Calculations on Ba2CaAl2As4 (C2/m) with r2SCAN meta-GGA (remark: without LO-TO splitting) yield a highest optical phonon frequency at Γ of 381 1/cm.
Calculations on cubic calcium metasilicate perovskite with DFT (PBEsol) (remark: without LO-TO splitting) yield a highest optical phonon frequency at Γ of 730 1/cm.
With MACE-MPA-0 (machine-learned potential), we obtain for Hf4CuC2S (No. 187) (remark: without LO-TO splitting) a highest optical phonon frequency at Γ of 425 1/cm.
With HSE06 hybrid DFT, we obtain for ordered Sn0.5Ge0.5Se2 (No. 65) (remark: without LO-TO splitting) a highest optical phonon frequency at Γ of 253 1/cm.